Crystal, Symmetry, Case, Method, Remark, Result
HfCo2Ga, "Fm-3m, no. 225", uniaxially strained by -2% along [111], AM05, -, "average DOS within approximately ±0.2 eV of the Fermi level 0.547 states/eV per atom; average band velocity magnitude at EF 3.113 10⁵ m/s; near-EF spin polarization 36.03 %; highest spin magnetic moment among all atomic sites 0.504 μB; energy difference ΔE with respect to the unstrained lattice 4.697 meV per atom; uniaxial stress (+ tensile, − compressive) -5.875 GPa"
Zn3PdAg, "C2/c, no. 15", pressure: 7.5 GPa, PBEsol, -, minimum optical phonon frequency ω_min at the Γ point (imaginary modes negative) 53.60 cm^-1
aluminum orthoniobate, "Cmmm, no. 65", -, r2SCAN+rVV10, doubtful: it includes the strain energy of another functional's geometry, formation energy -3.1 eV atom⁻¹
La2CuSbS5, "Ima2, no. 46", -, PET-OMat-S (machine-learned potential), -, mean atomic volume 22 A^3/atom
ordered V2Te0.25Se0.75, "I4mm, no. 107", -, rVV10, -, bulk modulus B 70 GPa
Ba2AgAuO4, "C2/m, no. 12", -, HSE06, -, formation energy -1.4 eV atom⁻¹
ordered CdS0.2Se0.8, "I-4, no. 82", -, r2SCAN, -, effective mass of electrons 0.10 m0
CsMg4P2As, "P4/mmm, no. 123", -, r2SCANh, -, calculated electronic band gap 2.0 eV
Nb6GePt, "Pm-3, no. 200", -, r2SCAN, -, crystallographic density Dx 9.966 g/cm3; mean distance to the closest neighbouring atom 2.644 angstrom; lattice constant a 5.161 angstrom; mean distance d_avg of the 12 nearest atoms from the Ge site 2.889 angstrom
TiPtTe4, "P-3m1, no. 164", -, rVV10, -, mean atomic volume 28 A^3/atom
CaIr2Ge2, Fmmm, -, PBEsol, -, mean atomic volume 18 A^3/atom
ordered Mg0.6Zn0.4, "Immm, no. 71", -, PBEsol, doubtful: it relaxed to a cell whose proportions differ from the given one's by over 8%, average DOS within approximately ±0.4 eV of the Fermi level 0.323 states/eV per atom